DFT results

We ran mBEEF on Cr3Si-type V3Pt and found that its enthalpy of formation is -0.55 eV atom⁻¹.
When tetragonal Ir5CuAl4 [#123] is calculated with SCAN (remark: doubtful: it includes the strain energy of another functional's geometry), the enthalpy of formation is -0.93 eV atom⁻¹.
When cubic Ba2GaSbO6 [#225] is calculated with TPSS, the enthalpy of formation is -2.29 eV atom⁻¹.
When Rb2TlAsO4 [Imm2] is calculated with MACE-MPA-0 (machine-learned potential), the enthalpy of formation is -1.60 eV atom⁻¹.
When PtNiCuAl3 [Amm2] is calculated with r2SCAN, the enthalpy of formation is -0.53 eV atom⁻¹.
We ran PET-OMAD-S (machine-learned potential) on Pb6Se3TeS2 [C2/m] and found that its enthalpy of formation is -0.49 eV atom⁻¹.
We ran rev-vdW-DF2 on CaNiAg [Imma] (remark: doubtful: it includes the strain energy of another functional's geometry) and found that its enthalpy of formation is -0.20 eV atom⁻¹.
We ran LDA on TiAl2 [Cmcm] (remark: doubtful: it includes the strain energy of another functional's geometry) and found that its enthalpy of formation is -0.35 eV atom⁻¹.
We ran PBEsol on hexagonal Cu6SnGe [#187] and found that its enthalpy of formation is -0.01 eV atom⁻¹.
We ran AM05 on ZnSc3Ru2 [P4/mmm] and found that its enthalpy of formation is -0.48 eV atom⁻¹.
As measured, CaI2 (P-3m1) has a formation enthalpy of -533.5 kJ/mol (single crystal, 298 K). When CaI2 [P42/mnm] is calculated with r2SCAN, the enthalpy of formation is -1.98 eV atom⁻¹.
We ran rev-vdW-DF2 on Rb2GeAs2 [Ibam] (remark: doubtful: it includes the strain energy of another functional's geometry) and found that its enthalpy of formation is -0.40 eV atom⁻¹.
We ran optB88-vdW on orthorhombic SnPbSeTe [#26] (remark: doubtful: it includes the strain energy of another functional's geometry) and found that its enthalpy of formation is -0.42 eV atom⁻¹.
When tetragonal MgY2Cd [#99] is calculated with PBEsol, the enthalpy of formation is -0.14 eV atom⁻¹.
We ran PET-OMat-S (machine-learned potential) on ErRh2PtB [P4/mmm] and found that its enthalpy of formation is -0.87 eV atom⁻¹.
When cubic Hf2RuCu [#225] is calculated with SevenNet-l3i5 (machine-learned potential), the enthalpy of formation is -0.41 eV atom⁻¹.
When In6N2P2SbAs [P1] is calculated with r2SCAN, the enthalpy of formation is -0.13 eV atom⁻¹.
When rhombohedral MgGa2GeO6 [#146] is calculated with MACE-MPA-0 (machine-learned potential), the enthalpy of formation is -2.12 eV atom⁻¹.
We ran optB88-vdW on monoclinic InSbSe4 [#12] and found that its enthalpy of formation is -0.23 eV atom⁻¹.
When tetragonal Y2NiGa [#123] is calculated with HSE06 (remark: doubtful: it includes the strain energy of another functional's geometry), the enthalpy of formation is -0.51 eV atom⁻¹.
We ran HSE06 on trigonal YTlGeCl6 [#149] and found that its enthalpy of formation is -1.62 eV atom⁻¹.
We ran LDA on hexagonal SrSb [#194] (remark: doubtful: it includes the strain energy of another functional's geometry) and found that its enthalpy of formation is -0.99 eV atom⁻¹.
We ran PET-OMat-S (machine-learned potential) on tetragonal LaYGa2 [#123] and found that its enthalpy of formation is -0.59 eV atom⁻¹.
When hexagonal Ti2Sn [#194] is calculated with HSE06, the enthalpy of formation is -0.38 eV atom⁻¹.
When tetragonal Mg3BeN2O [#123] is calculated with PBEsol, the enthalpy of formation is -1.38 eV atom⁻¹.
When monoclinic Sr5MgO6 [#12] is calculated with r2SCAN, the enthalpy of formation is -2.86 eV atom⁻¹.
We ran PET-OMAD-S (machine-learned potential) on rhombohedral Li4BaAs2 [#166] and found that its enthalpy of formation is -0.84 eV atom⁻¹.
We ran AM05 on cubic BaLa3Pd [#221] and found that its enthalpy of formation is -0.11 eV atom⁻¹.
When tetragonal BaTiN2 [#129] is calculated with SevenNet-0 (machine-learned potential), the enthalpy of formation is -1.37 eV atom⁻¹.
We ran PBEsol on In2Al5As7 [R3m] and found that its enthalpy of formation is -0.35 eV atom⁻¹.
When tetragonal YRu2GeSi [#107] is calculated with MACE-MPA-0 (machine-learned potential), the enthalpy of formation is -0.78 eV atom⁻¹.
When Hf2PbGeO8 [Cmm2] is calculated with PBEsol, the enthalpy of formation is -2.34 eV atom⁻¹.